Simulation summary

the study of adsorption in HSE06 (starting from r2SCAN+rVV10's structures) gives a ZnBeTe$_{2}$(110) slab (I$\bar{4}$2d) (slab: large) an adsorption energy of CO by HSE06 of -0.66 eV.
RPBE predicts that a Ba$_{7}$RuBi$_{2}$(110) slab (Cmc2$_{1}$) (remark: relaxed again to a volume 11% larger than its try's) has an adsorption energy of N by RPBE of -0.64 eV.
DFT (r2SCAN) predicts that YZn$_{3}$AlTi$_{3}$O$_{12}$ (R$\bar{3}$) has a density of 5.35 g/cm³, an energy above competing phases of 76 meV/atom and a cohesive energy of 5.85 eV/atom.
DFT (r2SCAN) gives BaSrSF$_{2}$ (I4mm) a density of 4.60 g/cm³, an energy above competing phases of 95 meV/atom and a cohesive energy of 5.12 eV/atom.
r2SCAN+rVV10 predicts that Cs4GeTe4 (P-43n) has a magnetic moment of 0.00 μB/atom.
a search for surface states (r2SCAN) gives IrSbS (Pca2$_{1}$) a computed part of the gap that surface states fill of 0.45 eV, a computed reach of filled surface states into the gap of 0.36 eV and a computed reach of empty surface states into the gap of 0.09 eV.
DFT (r2SCAN) gives L12 LuAl$_{3}$ a volume of 18.0 Å³/atom.
DFT (r2SCAN) predicts that the (111) surface of PtIr2O6 (P42/mnm) has a surface energy of 1.84 J/m2.
HSE06 with spin-orbit coupling predicts that Al$_{3}$BC$_{3}$ (Imm2) has a computed band gap of 1.46 eV.
DFT (r2SCAN) gives NaY$_{2}$S$_{3}$ (C2/m) a magnetic moment of 0.00 μB/atom.
PBE0 gives Y$_{7}$Bi$_{3}$O$_{10}$Cl$_{10}$ (Pm) a magnetic moment of 0.00 μB/atom.
r2SCAN+rVV10 predicts that Si$_{5}$B$_{11}$C$_{5}$P$_{11}$ (Pmm2) has a volume of 11.2 Å³/atom.
r2SCAN, against HSE06's band edges gives Ca substituting for La in La$_{4}$Mg$_{3}$O$_{9}$ (Cmc2$_{1}$) a dopant acceptor level above the valence-band top of 0.96 eV and a defect's deepest level, from the nearer band edge of 0.96 eV.
DFT (r2SCAN) predicts that La$_{3}$GdW$_{6}$O$_{24}$ (P1) has a bulk modulus of 64 GPa.
DFT (r2SCAN) predicts that a Ni$_{6}$IrSb(111) slab (Fm$\bar{3}$m) (remark: on the Ni3Ir side of (111), next to Ir) has a barrier to splitting gaseous CH4 in r2SCAN of 0.58 eV and a transition-state energy for splitting CH4 in r2SCAN of 0.58 eV.
DFT (r2SCAN) predicts that La$_{10}$Al$_{2}$N$_{5}$ (P4/mmm) has a volume of 24.4 Å³/atom.
HSEsol gives Zn$_{8}$Ga$_{4}$TaSb$_{3}$N$_{16}$ (P1) a formation energy of -0.29 eV/atom.
DFT (r2SCAN) predicts that KCa$_{2}$Ta$_{3}$O$_{10}$ (P$\bar{1}$) has a flatness of the equilibrium shape of 3.19, a share of the equilibrium shape on its main form of face of 66 %, a mean surface energy of the equilibrium shape of 0.61 J/m² and a formation energy of a 5 nm particle of -3.091 eV per atom.
hybrid DFT (HSE06) predicts that calcite CaCO3 (R-3c) has a computed least direct gap of 7.36 eV, a density of 2.68 g/cm³ and an energy above competing phases of -248 meV/atom. As measured, CaCO3 (R-3c) has a density of 2.7 g/cm³ (298 K).
DFT (r2SCAN) predicts that SrGeTe$_{2}$ (R$\bar{3}$m) has a formation energy of -0.92 eV/atom.
DFT (r2SCAN) predicts that RuIr (P4/nmm) has a formation energy of 0.00 eV/atom.
a hydrogen-like model (on r2SCAN's band mass) gives the H interstitial in NaSrInO$_{3}$ (C2/m) (remark: a hydrogen-like estimate) an interstitial hydrogen's donor level below the conduction-band bottom, by HSE06 of 0.03 eV and a defect's deepest level by HSE06, from the nearer band edge of 0.03 eV.
a learned potential, on slabs that it relaxed and DFT didn't gives Ruddlesden-Popper Sr$_{3}$Fe$_{2}$O$_{6}$ (I4/mmm) a mean surface energy of the equilibrium shape, from slabs that a learned potential relaxed and DFT didn't of 0.99 J/m², a share of the equilibrium shape on its main form of face, from slabs that a learned potential relaxed and DFT didn't of 46 %, a flatness of the equilibrium shape, from slabs that a learned potential relaxed and DFT didn't of 1.14, an elongation of the equilibrium shape, from slabs that a learned potential relaxed and DFT didn't of 1 and a sphericity of the equilibrium shape, from slabs that a learned potential relaxed and DFT didn't of 0.89.
DFT (r2SCAN) gives Tm$_{4}$Ir$_{3}$Pt$_{9}$ (Pm$\bar{3}$m) a bulk modulus of 209 GPa.